Relaxed structures from a DFT study of an adatom of Ni on the S face on free-standing monolayer WSSe (Janus 2H)

They can include metastable forms and reference structures, such as a clean host or a free molecule. Learned potentials proposed many of the starting structures, and made any amorphous part.

A slab (NiS36Se36W36, charge +2, net moment 2 μB), relaxed in r2SCAN+rVV10:
109
Lattice="19.4011 0 0 -9.7005 16.8018 0 0 0 19" pbc="T T F"
Se 3.234 1.866 7.34
Se 6.464 1.865 7.326
Se 9.698 1.867 7.317
Se 12.935 1.866 7.322
Se 16.163 1.866 7.331
Se -1.616 4.665 7.333
Se 1.617 4.659 7.339
Se 4.849 4.664 7.327
Se 8.083 4.666 7.315
Se 11.315 4.664 7.312
Se 14.548 4.666 7.32
Se -3.234 7.466 7.314
Se 0.001 7.465 7.321
Se 3.236 7.466 7.321
Se 6.466 7.464 7.317
Se 9.698 7.466 7.312
Se 12.934 7.466 7.312
Se -4.851 10.268 7.314
Se -1.614 10.268 7.317
Se 1.62 10.267 7.319
Se 4.852 10.27 7.32
Se 8.084 10.267 7.322
Se 11.315 10.264 7.32
Se -6.468 13.068 7.333
Se -3.235 13.068 7.32
Se 0.002 13.07 7.319
Se 3.243 13.072 7.326
Se 6.475 13.07 7.342
Se 9.699 13.063 7.331
Se -4.856 15.872 7.339
Se -1.617 15.869 7.32
Se 1.619 15.867 7.32
Se 4.857 15.873 7.342
Se -0.002 1.871 7.357
Se -8.081 15.863 7.357
Se 8.086 15.868 7.361
W 0.007 0.004 9.023
W 6.473 -0.001 9.028
W 9.703 0.002 9.019
W 12.925 0.003 9.028
W 4.855 2.803 9.034
W 8.083 2.802 9.019
W 11.316 2.8 9.017
W 14.544 2.806 9.029
W 17.756 2.803 9.045
W 0 5.607 9.031
W 3.235 5.604 9.028
W 6.471 5.598 9.019
W 9.702 5.601 9.013
W 12.926 5.601 9.014
W 16.163 5.605 9.022
W -4.85 8.401 9.013
W -1.621 8.4 9.016
W 1.62 8.399 9.02
W 4.853 8.402 9.019
W 8.083 8.397 9.017
W 11.316 8.392 9.014
W -3.234 11.197 9.016
W 0.003 11.203 9.017
W 3.234 11.202 9.021
W 6.468 11.191 9.028
W 9.703 11.193 9.029
W 12.935 11.192 9.021
W -4.845 13.998 9.03
W -1.618 14.002 9.019
W 1.62 14 9.021
W 4.853 14.003 9.037
W 11.308 13.974 9.044
W 3.239 0.012 9.052
W 16.162 0.025 9.051
W 1.633 2.797 9.052
W 8.103 13.981 9.051
S 9.699 1.869 10.549
S 8.09 4.669 10.55
S 11.314 4.667 10.548
S -3.238 7.471 10.549
S 6.469 7.464 10.55
S 9.7 7.464 10.548
S 12.935 7.467 10.545
S -4.849 10.262 10.549
S -1.614 10.268 10.547
S -0.018 1.933 10.601
S 3.252 1.876 10.581
S 6.477 1.866 10.558
S 12.924 1.872 10.556
S 16.144 1.885 10.579
S -1.628 4.687 10.56
S 1.623 4.682 10.565
S 4.857 4.676 10.558
S 14.539 4.679 10.552
S -0.003 7.477 10.554
S 3.239 7.474 10.554
S 1.617 10.266 10.55
S 4.847 10.264 10.555
S 8.085 10.255 10.556
S 11.321 10.25 10.552
S -6.454 13.046 10.56
S 6.464 13.049 10.565
S 9.706 13.038 10.579
S -3.228 13.06 10.554
S -0.001 13.069 10.55
S 3.232 13.066 10.558
S -8.034 15.817 10.602
S 8.05 15.847 10.599
S -4.833 15.866 10.564
S -1.608 15.867 10.554
S 1.611 15.866 10.555
S 4.833 15.874 10.564
Ni 0.025 0.013 11.688

A slab (NiS36Se36W36, charge +2), relaxed in r2SCAN+rVV10:
109
Lattice="19.4011 0 0 -9.7005 16.8018 0 0 0 19" pbc="T T F"
Se 0.001 1.877 7.425
Se 3.234 1.866 7.409
Se 6.466 1.869 7.388
Se 9.701 1.869 7.378
Se 12.935 1.868 7.388
Se 16.167 1.867 7.409
Se -1.619 4.672 7.397
Se 1.62 4.672 7.397
Se 4.853 4.665 7.388
Se 8.085 4.667 7.379
Se 11.317 4.667 7.379
Se 14.55 4.665 7.388
Se -3.235 7.468 7.378
Se 0.001 7.468 7.379
Se 3.236 7.468 7.378
Se 6.47 7.466 7.378
Se 9.701 7.466 7.379
Se 12.933 7.465 7.378
Se -4.85 10.265 7.378
Se -1.616 10.267 7.373
Se 1.617 10.267 7.373
Se 4.851 10.265 7.378
Se 8.087 10.267 7.388
Se 11.315 10.267 7.388
Se -6.463 13.062 7.397
Se -3.232 13.067 7.379
Se 0.001 13.068 7.373
Se 3.233 13.067 7.379
Se 6.464 13.062 7.397
Se 9.701 13.067 7.409
Se -8.075 15.863 7.426
Se -4.844 15.867 7.397
Se -1.614 15.869 7.378
Se 1.615 15.869 7.378
Se 4.845 15.867 7.397
Se 8.076 15.863 7.426
W -0.001 0 9.102
W 3.256 -0.001 9.113
W 6.48 0.001 9.086
W 9.701 0.001 9.077
W 12.922 0 9.087
W 16.147 0 9.113
W -1.628 2.818 9.113
W 1.63 2.819 9.113
W 4.854 2.802 9.097
W 8.087 2.801 9.081
W 11.315 2.802 9.081
W 14.547 2.802 9.097
W -3.24 5.61 9.086
W 0 5.612 9.09
W 3.241 5.61 9.086
W 6.471 5.602 9.081
W 9.701 5.6 9.079
W 12.931 5.601 9.081
W -4.851 8.4 9.077
W -1.617 8.403 9.076
W 1.618 8.404 9.076
W 4.852 8.4 9.077
W 8.084 8.396 9.081
W 11.318 8.397 9.081
W -6.461 11.189 9.087
W -3.23 11.198 9.076
W 0 11.201 9.072
W 3.231 11.198 9.076
W 6.463 11.19 9.086
W 9.701 11.196 9.097
W -8.072 13.982 9.113
W -4.84 13.995 9.091
W -1.613 13.999 9.076
W 1.614 14 9.076
W 4.841 13.995 9.091
W 8.074 13.981 9.113
S 0.001 1.918 10.642
S 3.248 1.875 10.629
S 6.48 1.868 10.613
S 9.701 1.866 10.608
S 12.922 1.868 10.613
S 16.154 1.875 10.629
S -1.625 4.697 10.618
S 1.627 4.697 10.618
S 4.859 4.677 10.613
S 8.087 4.668 10.608
S 11.315 4.668 10.608
S 14.544 4.677 10.613
S -3.235 7.478 10.608
S 0.001 7.482 10.608
S 3.236 7.478 10.608
S 6.468 7.467 10.608
S 9.701 7.463 10.608
S 12.935 7.467 10.608
S -4.841 10.26 10.608
S -1.613 10.269 10.602
S 1.614 10.269 10.602
S 4.842 10.26 10.608
S 8.08 10.255 10.613
S 11.323 10.255 10.613
S -6.445 13.044 10.618
S 6.446 13.044 10.618
S -3.22 13.06 10.609
S 0.001 13.064 10.602
S 3.221 13.06 10.608
S 9.701 13.051 10.629
S -8.039 15.842 10.642
S 8.04 15.842 10.642
S -4.818 15.861 10.618
S -1.606 15.864 10.608
S 1.607 15.864 10.608
S 4.82 15.86 10.618
Ni 0 0 11.627

A slab (NiS36Se36W36), relaxed in r2SCAN+rVV10:
109
Lattice="19.4011 0 0 -9.7005 16.8018 0 0 0 19" pbc="T T F"
Se 0 1.868 7.432
Se 3.234 1.867 7.427
Se 6.465 1.867 7.42
Se 9.701 1.867 7.417
Se 12.937 1.867 7.421
Se 16.168 1.866 7.427
Se -1.616 4.665 7.424
Se 1.617 4.666 7.424
Se 4.85 4.665 7.42
Se 8.084 4.667 7.417
Se 11.318 4.666 7.417
Se 14.552 4.664 7.421
Se -3.233 7.467 7.416
Se 0.001 7.465 7.418
Se 3.234 7.467 7.416
Se 6.468 7.467 7.416
Se 9.701 7.467 7.417
Se 12.934 7.466 7.416
Se -4.85 10.267 7.416
Se -1.616 10.267 7.414
Se 1.618 10.267 7.414
Se 4.851 10.268 7.416
Se 8.086 10.269 7.42
Se 11.316 10.269 7.42
Se -6.467 13.068 7.423
Se -3.234 13.069 7.417
Se 0.001 13.068 7.414
Se 3.236 13.069 7.418
Se 6.469 13.069 7.423
Se 9.701 13.068 7.426
Se -8.082 15.868 7.432
Se -4.851 15.869 7.423
Se -1.616 15.868 7.416
Se 1.617 15.868 7.416
Se 4.851 15.869 7.424
Se 8.083 15.868 7.432
W 0.001 -0.001 9.103
W 3.243 0.005 9.128
W 6.471 -0.001 9.117
W 9.701 -0.001 9.114
W 12.93 -0.001 9.118
W 16.159 0.005 9.129
W 1.626 2.805 9.129
W 4.852 2.801 9.123
W 8.085 2.8 9.116
W 11.317 2.8 9.116
W 14.549 2.801 9.124
W 17.776 2.805 9.129
W -3.234 5.604 9.117
W 0 5.602 9.121
W 3.236 5.604 9.117
W 6.468 5.601 9.116
W 9.701 5.6 9.115
W 12.934 5.601 9.116
W -4.849 8.4 9.114
W -1.616 8.402 9.114
W 1.618 8.402 9.114
W 4.851 8.401 9.114
W 8.085 8.4 9.115
W 11.318 8.4 9.115
W -6.464 11.198 9.117
W -3.232 11.2 9.113
W 0.001 11.201 9.112
W 3.233 11.2 9.114
W 6.465 11.198 9.117
W 9.701 11.199 9.123
W -4.848 14 9.12
W -1.615 14.001 9.114
W 1.616 14.001 9.114
W 4.849 14 9.121
W 8.085 13.991 9.129
W 11.318 13.991 9.128
S 6.472 1.866 10.648
S 9.701 1.866 10.645
S 12.93 1.866 10.649
S 4.853 4.671 10.648
S 8.085 4.667 10.645
S 11.317 4.667 10.645
S 14.549 4.671 10.648
S -3.233 7.471 10.645
S 0.001 7.472 10.646
S 3.235 7.471 10.645
S 6.467 7.468 10.645
S 9.701 7.466 10.645
S 12.935 7.467 10.645
S -4.846 10.265 10.645
S -1.615 10.268 10.643
S 1.616 10.268 10.643
S 4.848 10.265 10.645
S 8.082 10.264 10.648
S 11.32 10.264 10.648
S -3.229 13.065 10.645
S 0 13.066 10.643
S 3.23 13.065 10.646
S -1.613 15.866 10.645
S 1.613 15.866 10.645
S 0.001 1.922 10.7
S 3.239 1.869 10.658
S 16.163 1.869 10.658
S -1.621 4.678 10.652
S 1.622 4.678 10.652
S -6.459 13.058 10.651
S 6.461 13.058 10.651
S 9.702 13.062 10.657
S -8.034 15.84 10.699
S 8.036 15.84 10.7
S -4.838 15.867 10.651
S 4.838 15.867 10.652
Ni -9.699 16.8 11.586

A slab (NiS36Se36W36), relaxed in r2SCAN+rVV10:
109
Lattice="19.4011 0 0 -9.7005 16.8018 0 0 0 19" pbc="T T F"
Se 3.228 1.861 7.63
Se 6.466 1.862 7.6
Se 9.703 1.862 7.6
Se 12.941 1.861 7.63
Se 1.61 4.664 7.63
Se 4.847 4.664 7.599
Se 8.085 4.665 7.59
Se 11.323 4.664 7.599
Se 14.56 4.664 7.63
Se -3.229 7.458 7.62
Se -0.003 7.458 7.62
Se 3.23 7.468 7.6
Se 6.466 7.468 7.59
Se 9.703 7.468 7.59
Se 12.939 7.468 7.6
Se -4.848 10.269 7.606
Se -1.616 10.265 7.608
Se 1.616 10.269 7.606
Se 4.848 10.271 7.6
Se 8.085 10.273 7.599
Se 11.321 10.271 7.6
Se -6.472 13.076 7.62
Se -3.235 13.069 7.608
Se 0.003 13.069 7.609
Se 3.24 13.076 7.62
Se 6.466 13.076 7.63
Se 9.703 13.076 7.631
Se -4.86 15.869 7.62
Se -1.616 15.866 7.606
Se 1.628 15.869 7.62
Se -0.015 1.857 7.732
Se 16.184 1.857 7.732
Se -1.616 4.649 7.66
Se -8.099 15.877 7.661
Se 4.866 15.877 7.661
Se 8.084 15.886 7.732
W 6.471 -0.001 9.305
W 9.698 -0.001 9.305
W 1.649 2.818 9.345
W 4.862 2.802 9.306
W 8.084 2.801 9.293
W 11.307 2.802 9.306
W 14.52 2.818 9.345
W -3.235 5.61 9.338
W 0.003 5.61 9.338
W 3.242 5.609 9.306
W 6.47 5.601 9.289
W 9.699 5.601 9.289
W 12.927 5.609 9.306
W -4.851 8.404 9.305
W -1.616 8.405 9.314
W 1.619 8.404 9.305
W 4.852 8.4 9.293
W 8.085 8.398 9.289
W 11.317 8.4 9.293
W -6.464 11.198 9.305
W -3.232 11.201 9.305
W 0 11.201 9.305
W 3.232 11.198 9.305
W 6.464 11.19 9.306
W 9.705 11.19 9.306
W -8.076 13.995 9.338
W -4.845 13.999 9.314
W -1.616 14 9.305
W 1.614 13.999 9.314
W 4.844 13.995 9.338
W 8.084 13.965 9.345
W -6.457 16.799 9.338
W 3.225 16.799 9.338
W -1.616 2.834 9.422
W -9.671 16.784 9.422
W 6.439 16.785 9.423
S 6.479 1.869 10.831
S 9.689 1.869 10.831
S 4.864 4.674 10.829
S 8.085 4.67 10.819
S 11.305 4.674 10.829
S -3.238 7.487 10.848
S 0.006 7.487 10.848
S 3.243 7.476 10.831
S 6.471 7.465 10.819
S 9.698 7.465 10.819
S 12.927 7.476 10.831
S -4.848 10.268 10.835
S -1.616 10.273 10.838
S 1.617 10.268 10.835
S 4.848 10.256 10.831
S 8.085 10.252 10.829
S 11.322 10.256 10.831
S -6.452 13.053 10.849
S -3.228 13.065 10.838
S -0.005 13.065 10.838
S 3.22 13.053 10.849
S -4.83 15.863 10.848
S -1.616 15.867 10.835
S 1.598 15.863 10.849
S 3.277 1.873 10.858
S 12.892 1.873 10.858
S -1.616 4.718 10.901
S 1.644 4.7 10.858
S 14.525 4.7 10.858
S 6.452 13.028 10.858
S 9.717 13.028 10.858
S -8.039 15.843 10.901
S 4.807 15.843 10.901
S 0.131 1.942 10.987
S 16.038 1.942 10.987
S 8.085 15.717 10.988
Ni 17.785 0.933 11.41

A slab (NiS36Se36W36, charge +1, net moment 1 μB), relaxed in r2SCAN+rVV10:
109
Lattice="19.4011 0 0 -9.7005 16.8018 0 0 0 19" pbc="T T F"
Se 3.237 1.871 7.348
Se 6.468 1.87 7.338
Se 9.701 1.869 7.331
Se 12.934 1.87 7.337
Se 16.165 1.871 7.348
Se 4.852 4.668 7.343
Se 8.085 4.671 7.334
Se 11.317 4.671 7.334
Se 14.55 4.668 7.343
Se -3.233 7.464 7.342
Se 0.001 7.457 7.348
Se 3.235 7.464 7.342
Se 6.47 7.47 7.339
Se 9.701 7.471 7.338
Se 12.933 7.47 7.339
Se -4.851 10.267 7.341
Se -1.616 10.263 7.339
Se 1.618 10.263 7.339
Se 4.853 10.267 7.341
Se 8.088 10.272 7.348
Se 11.315 10.272 7.348
Se -3.236 13.066 7.34
Se 0.001 13.064 7.334
Se 3.237 13.066 7.34
Se -4.847 15.869 7.346
Se -1.615 15.867 7.332
Se 1.616 15.867 7.332
Se 4.848 15.869 7.346
Se 0.001 1.864 7.38
Se -1.617 4.658 7.36
Se 1.618 4.658 7.36
Se -6.471 13.069 7.355
Se 6.473 13.069 7.355
Se 9.701 13.072 7.362
Se -8.08 15.867 7.372
Se 8.081 15.867 7.372
W 6.476 0.002 9.036
W 9.701 0.001 9.03
W 12.926 0.002 9.036
W 4.859 2.803 9.046
W 8.088 2.803 9.033
W 11.314 2.803 9.033
W 14.543 2.803 9.046
W 3.24 5.602 9.046
W 6.472 5.602 9.037
W 9.701 5.602 9.034
W 12.931 5.602 9.037
W 16.162 5.602 9.046
W -4.851 8.399 9.039
W -1.617 8.398 9.041
W 1.618 8.398 9.041
W 4.852 8.4 9.039
W 8.085 8.4 9.041
W 11.317 8.4 9.041
W -6.464 11.196 9.046
W -3.232 11.199 9.038
W 0.001 11.199 9.035
W 3.234 11.199 9.038
W 6.466 11.197 9.046
W -4.846 14.001 9.046
W -1.615 14.001 9.033
W 1.616 14.001 9.033
W 4.847 14.001 9.046
W 9.701 16.793 9.043
W 3.255 0.015 9.055
W 16.147 0.015 9.055
W 1.643 2.793 9.067
W 17.759 2.793 9.066
W 0.001 5.595 9.055
W 9.701 11.199 9.055
W 8.084 13.992 9.068
W 11.318 13.991 9.068
S 0 1.91 10.621
S 3.261 1.872 10.591
S 6.481 1.868 10.568
S 9.701 1.867 10.562
S 12.921 1.868 10.568
S 16.141 1.872 10.591
S -1.628 4.675 10.582
S 1.63 4.675 10.582
S 4.862 4.672 10.573
S 8.088 4.668 10.566
S 11.314 4.668 10.566
S 14.541 4.672 10.573
S -3.236 7.47 10.572
S 0.001 7.469 10.575
S 3.238 7.47 10.573
S 6.469 7.467 10.569
S 9.701 7.465 10.569
S 12.933 7.467 10.569
S -4.845 10.263 10.571
S -1.615 10.267 10.568
S 1.616 10.267 10.568
S 4.846 10.263 10.571
S 8.081 10.26 10.577
S 11.321 10.26 10.577
S -6.452 13.055 10.581
S -3.226 13.066 10.568
S 0.001 13.067 10.564
S 3.227 13.066 10.568
S 6.454 13.055 10.581
S 9.701 13.058 10.594
S -8.01 15.853 10.616
S -4.825 15.869 10.575
S -1.609 15.868 10.563
S 1.61 15.868 10.563
S 4.826 15.869 10.575
S 8.011 15.853 10.616
Ni 9.701 16.766 11.669

A slab (NiS36Se36W36, charge +1, net moment 1 μB), relaxed in r2SCAN+rVV10:
109
Lattice="19.4011 0 0 -9.7005 16.8018 0 0 0 19" pbc="T T F"
Se 3.224 1.862 7.736
Se 6.466 1.863 7.689
Se 9.703 1.863 7.689
Se 12.945 1.862 7.736
Se 1.608 4.661 7.736
Se 4.846 4.664 7.69
Se 8.084 4.666 7.674
Se 11.323 4.664 7.69
Se 14.561 4.661 7.736
Se -3.23 7.455 7.718
Se -0.002 7.455 7.718
Se 3.23 7.468 7.689
Se 6.466 7.468 7.674
Se 9.703 7.468 7.674
Se 12.939 7.468 7.689
Se -4.848 10.269 7.694
Se -1.616 10.264 7.697
Se 1.616 10.269 7.694
Se 4.849 10.271 7.689
Se 8.084 10.274 7.69
Se 11.32 10.272 7.689
Se -6.476 13.077 7.718
Se -3.237 13.07 7.697
Se 0.004 13.07 7.697
Se 3.244 13.077 7.718
Se 6.469 13.079 7.736
Se 9.7 13.079 7.736
Se -4.862 15.873 7.718
Se -1.616 15.867 7.694
Se 1.63 15.873 7.718
Se -1.616 4.649 7.771
Se -8.099 15.878 7.771
Se 4.867 15.878 7.771
Se -0.023 1.853 7.898
Se 16.192 1.853 7.898
Se 8.084 15.896 7.898
W 3.245 -0.001 9.446
W 6.474 0.003 9.397
W 9.694 0.003 9.397
W 12.924 -0.001 9.446
W 4.868 2.804 9.401
W 8.084 2.804 9.381
W 11.301 2.804 9.401
W -3.237 5.611 9.446
W 0.004 5.611 9.446
W 3.245 5.614 9.401
W 6.472 5.603 9.376
W 9.697 5.603 9.376
W 12.923 5.614 9.401
W -1.616 8.408 9.409
W 1.623 8.406 9.397
W 4.854 8.399 9.381
W 8.084 8.396 9.376
W 11.315 8.399 9.381
W 14.546 8.406 9.397
W -3.232 11.202 9.395
W 0 11.202 9.395
W 3.233 11.194 9.397
W 6.462 11.185 9.401
W 9.707 11.185 9.401
W 12.936 11.194 9.397
W -8.077 13.993 9.446
W -4.843 13.998 9.409
W -1.616 14.001 9.395
W 1.611 13.998 9.409
W 4.844 13.993 9.446
W 1.668 2.83 9.465
W 14.501 2.83 9.466
W 8.084 13.943 9.465
W -1.616 2.892 9.579
W -9.621 16.756 9.578
W 6.389 16.757 9.579
S 6.487 1.872 10.924
S 9.682 1.872 10.924
S 4.872 4.68 10.921
S 8.084 4.673 10.907
S 11.297 4.679 10.921
S -3.242 7.498 10.945
S 0.01 7.498 10.945
S 3.248 7.482 10.924
S 6.473 7.465 10.907
S 9.696 7.465 10.907
S 12.921 7.482 10.924
S 4.846 10.249 10.924
S 8.084 10.244 10.921
S 11.323 10.249 10.924
S -4.848 10.269 10.927
S -1.616 10.277 10.93
S 1.616 10.269 10.927
S -6.445 13.045 10.945
S 3.212 13.045 10.945
S -3.225 13.064 10.93
S -0.007 13.064 10.93
S -4.818 15.862 10.945
S -1.616 15.867 10.927
S 1.586 15.862 10.945
S 3.298 1.878 10.968
S 12.87 1.878 10.968
S 1.659 4.718 10.968
S 14.51 4.718 10.968
S -1.616 4.762 11.035
S 6.445 13.007 10.968
S 9.724 13.007 10.968
S -8.002 15.822 11.035
S 4.769 15.821 11.035
S 0.18 1.972 11.135
S 15.988 1.971 11.135
S 8.084 15.66 11.135
Ni 17.785 0.933 11.326

A slab (NiS36Se36W36, charge +1, net moment 1 μB), relaxed in HSE06:
109
Lattice="19.3317 0 0 -9.6658 16.7417 0 0 0 19" pbc="T T F"
Se 0 1.856 7.319
Se 3.223 1.864 7.287
Se 6.444 1.863 7.273
Se 9.666 1.862 7.266
Se 12.888 1.863 7.273
Se 16.108 1.864 7.287
Se -1.611 4.644 7.291
Se 1.612 4.644 7.291
Se 4.833 4.651 7.276
Se 8.055 4.653 7.267
Se 11.277 4.653 7.267
Se 14.498 4.651 7.276
Se -3.222 7.439 7.273
Se 0 7.433 7.279
Se 3.222 7.439 7.273
Se 6.445 7.442 7.271
Se 9.666 7.443 7.27
Se 12.887 7.442 7.271
Se -4.834 10.231 7.273
Se -1.611 10.228 7.271
Se 1.611 10.228 7.271
Se 4.834 10.231 7.273
Se 8.058 10.234 7.279
Se 11.274 10.234 7.279
Se -6.448 13.022 7.287
Se -3.225 13.021 7.273
Se 0 13.019 7.268
Se 3.225 13.021 7.273
Se 6.449 13.022 7.288
Se 9.666 13.024 7.295
Se -8.054 15.812 7.314
Se -4.832 15.813 7.281
Se -1.61 15.811 7.267
Se 1.61 15.811 7.267
Se 4.832 15.813 7.281
Se 8.055 15.812 7.314
W 3.243 0.013 8.988
W 6.452 0.001 8.967
W 9.666 0.001 8.96
W 12.88 0.001 8.967
W 16.089 0.013 8.988
W 1.632 2.791 8.996
W 4.84 2.794 8.976
W 8.058 2.793 8.963
W 11.274 2.793 8.963
W 14.492 2.794 8.976
W 17.7 2.791 8.996
W 0 5.578 8.982
W 3.227 5.584 8.974
W 6.447 5.582 8.966
W 9.666 5.582 8.963
W 12.885 5.582 8.966
W 16.105 5.584 8.974
W -4.834 8.37 8.966
W -1.612 8.37 8.968
W 1.612 8.37 8.968
W 4.834 8.37 8.966
W 8.056 8.37 8.968
W 11.276 8.37 8.968
W -6.441 11.156 8.974
W -3.221 11.159 8.966
W 0 11.16 8.963
W 3.221 11.159 8.966
W 6.442 11.156 8.974
W 9.666 11.158 8.982
W 8.054 13.938 8.997
W 11.278 13.937 8.997
W -4.83 13.951 8.975
W -1.609 13.951 8.963
W 1.61 13.951 8.963
W 4.83 13.951 8.975
W 9.666 16.737 8.994
S 0 1.908 10.539
S 3.247 1.868 10.517
S 6.457 1.862 10.495
S 9.666 1.861 10.488
S 12.875 1.862 10.495
S 16.085 1.868 10.517
S -1.622 4.665 10.508
S 1.622 4.665 10.508
S 4.842 4.657 10.498
S 8.058 4.652 10.491
S 11.273 4.652 10.491
S 14.489 4.657 10.498
S -3.225 7.445 10.496
S 0 7.445 10.498
S 3.225 7.445 10.496
S 6.445 7.44 10.493
S 9.666 7.438 10.493
S 12.887 7.44 10.493
S -4.828 10.226 10.495
S -1.609 10.231 10.492
S 1.61 10.231 10.492
S 4.828 10.226 10.495
S 8.051 10.222 10.501
S 11.281 10.222 10.501
S -6.429 13.006 10.507
S -3.215 13.019 10.494
S 0 13.021 10.489
S 3.215 13.019 10.494
S 6.429 13.006 10.507
S 9.666 13.006 10.52
S -7.99 15.791 10.534
S -4.808 15.811 10.503
S -1.604 15.811 10.49
S 1.604 15.811 10.49
S 4.809 15.811 10.503
S 7.99 15.791 10.534
Ni 9.667 16.709 11.734

A slab (NiS36Se36W36), relaxed in HSE06:
109
Lattice="19.3317 0 0 -9.6658 16.7417 0 0 0 19" pbc="T T F"
Se 0.001 1.856 7.428
Se 3.222 1.86 7.416
Se 6.443 1.861 7.408
Se 9.667 1.86 7.405
Se 12.891 1.861 7.409
Se 16.111 1.86 7.416
Se -1.611 4.648 7.412
Se 1.611 4.648 7.413
Se 4.833 4.648 7.409
Se 14.5 4.648 7.409
Se 8.055 4.65 7.405
Se 11.278 4.65 7.405
Se -3.222 7.441 7.405
Se 0 7.439 7.407
Se 3.222 7.44 7.405
Se 6.444 7.44 7.405
Se 9.666 7.441 7.405
Se 12.888 7.441 7.405
Se -4.833 10.231 7.405
Se -1.611 10.231 7.404
Se 1.611 10.231 7.404
Se 4.833 10.231 7.405
Se 8.056 10.232 7.409
Se 11.275 10.232 7.409
Se -6.445 13.022 7.412
Se -3.224 13.023 7.407
Se 0 13.021 7.404
Se 3.224 13.022 7.407
Se 6.445 13.022 7.412
Se 9.666 13.021 7.416
Se -8.058 15.813 7.428
Se -4.834 15.812 7.412
Se -1.611 15.812 7.405
Se 1.612 15.812 7.405
Se 4.836 15.812 7.413
Se 8.059 15.813 7.428
W 0.001 -0.001 9.106
W 3.232 0.006 9.114
W 6.448 -0.001 9.101
W 9.666 0 9.098
W 12.885 -0.001 9.101
W 16.101 0.006 9.114
W 1.622 2.795 9.114
W 4.836 2.791 9.107
W 8.056 2.791 9.099
W 11.277 2.791 9.099
W 14.497 2.792 9.107
W 17.712 2.796 9.114
W -3.223 5.584 9.101
W 0 5.582 9.105
W 3.224 5.584 9.101
W 6.445 5.581 9.099
W 9.666 5.58 9.098
W 12.887 5.581 9.099
W -4.833 8.371 9.098
W -1.611 8.372 9.099
W 1.611 8.372 9.099
W 4.833 8.371 9.098
W 8.055 8.369 9.099
W 11.277 8.37 9.099
W -6.442 11.158 9.101
W -3.221 11.161 9.099
W 0 11.161 9.098
W 3.221 11.16 9.099
W 6.442 11.158 9.101
W 9.665 11.158 9.107
W 8.055 13.94 9.114
W 11.277 13.94 9.114
W -4.831 13.95 9.105
W -1.61 13.951 9.099
W 1.61 13.951 9.098
W 4.831 13.95 9.105
S 3.23 1.864 10.639
S 6.45 1.86 10.628
S 9.667 1.86 10.625
S 12.883 1.86 10.628
S 16.104 1.864 10.639
S -1.616 4.662 10.632
S 1.616 4.661 10.632
S 4.836 4.654 10.628
S 8.056 4.651 10.625
S 11.276 4.651 10.625
S 14.496 4.655 10.628
S -3.223 7.444 10.626
S 0 7.445 10.627
S 3.223 7.444 10.626
S 6.444 7.441 10.625
S 9.666 7.439 10.625
S 12.888 7.441 10.625
S -4.83 10.229 10.626
S -1.61 10.232 10.625
S 1.61 10.231 10.625
S 4.83 10.228 10.626
S 8.052 10.226 10.629
S 11.279 10.226 10.628
S -6.436 13.011 10.633
S -3.218 13.019 10.627
S 0 13.02 10.625
S 3.218 13.019 10.627
S 6.436 13.011 10.632
S 9.666 13.013 10.639
S -4.82 15.81 10.632
S -1.607 15.81 10.626
S 1.608 15.81 10.626
S 4.821 15.81 10.632
S 0.001 1.92 10.678
S -8.003 15.781 10.678
S 8.003 15.781 10.678
Ni 0 0 11.596

A slab (NiS36Se36W36, charge -1, net moment 1 μB), relaxed in r2SCAN+rVV10:
109
Lattice="19.4011 0 0 -9.7005 16.8018 0 0 0 19" pbc="T T F"
Se 0.001 1.868 7.429
Se 3.232 1.867 7.432
Se 6.465 1.868 7.422
Se 9.701 1.869 7.422
Se 12.937 1.868 7.422
Se 16.17 1.866 7.432
Se -1.616 4.667 7.425
Se 1.618 4.668 7.425
Se 4.85 4.665 7.422
Se 8.084 4.668 7.42
Se 11.318 4.667 7.42
Se 14.552 4.665 7.422
Se -3.233 7.467 7.419
Se 0.001 7.467 7.423
Se 3.235 7.468 7.419
Se 6.469 7.467 7.422
Se 9.701 7.468 7.42
Se 12.933 7.467 7.422
Se -4.85 10.268 7.419
Se -1.616 10.268 7.418
Se 1.617 10.268 7.418
Se 4.852 10.268 7.419
Se 8.086 10.27 7.422
Se 11.316 10.27 7.422
Se -6.467 13.068 7.425
Se -3.233 13.069 7.422
Se 0.001 13.069 7.418
Se 3.235 13.069 7.422
Se 6.468 13.068 7.425
Se 9.701 13.071 7.432
Se -8.082 15.869 7.429
Se -4.85 15.87 7.425
Se -1.616 15.87 7.419
Se 1.617 15.87 7.419
Se 4.851 15.869 7.425
Se 8.084 15.868 7.429
W 0.001 0 9.098
W 3.24 -0.002 9.128
W 6.472 0.001 9.117
W 12.93 0.001 9.117
W -1.617 2.807 9.128
W 1.618 2.807 9.128
W 4.857 2.804 9.125
W 8.081 2.802 9.117
W 11.321 2.802 9.117
W 14.545 2.804 9.125
W -3.235 5.604 9.117
W 0.001 5.6 9.122
W 3.236 5.605 9.117
W 6.467 5.598 9.117
W 9.701 5.601 9.117
W 12.935 5.598 9.117
W -4.846 8.403 9.116
W -1.62 8.403 9.115
W 1.621 8.403 9.115
W 4.848 8.403 9.116
W 8.088 8.403 9.117
W 11.315 8.403 9.117
W -6.465 11.198 9.117
W -3.233 11.198 9.115
W 0.001 11.202 9.115
W 3.234 11.198 9.115
W 6.466 11.198 9.117
W 9.701 11.195 9.125
W -8.078 13.998 9.128
W -4.851 14.002 9.121
W -1.613 14.004 9.115
W 1.614 14.004 9.115
W 4.852 14.002 9.122
W 8.079 13.998 9.128
W 0 16.799 9.116
W 6.462 16.8 9.128
S 6.472 1.867 10.647
S 9.701 1.868 10.641
S 12.93 1.867 10.647
S -1.622 4.678 10.649
S 1.623 4.678 10.649
S 4.853 4.672 10.647
S 8.085 4.668 10.644
S 11.318 4.668 10.644
S 14.55 4.672 10.647
S -3.233 7.47 10.644
S 0.001 7.473 10.642
S 3.234 7.471 10.644
S 6.468 7.468 10.642
S 9.701 7.467 10.644
S 12.934 7.468 10.641
S -4.847 10.267 10.644
S -1.616 10.269 10.643
S 1.617 10.269 10.643
S 4.849 10.267 10.644
S 8.082 10.265 10.647
S 11.321 10.264 10.647
S -6.46 13.058 10.649
S -3.229 13.066 10.642
S 0 13.068 10.643
S 3.23 13.066 10.642
S 6.462 13.058 10.649
S -4.838 15.869 10.649
S -1.614 15.867 10.644
S 1.615 15.867 10.644
S 4.839 15.869 10.649
S 0.001 1.921 10.697
S 3.236 1.869 10.651
S 16.167 1.868 10.651
S 9.701 13.067 10.651
S -8.036 15.842 10.697
S 8.037 15.842 10.697
Ni 0.001 0 11.582
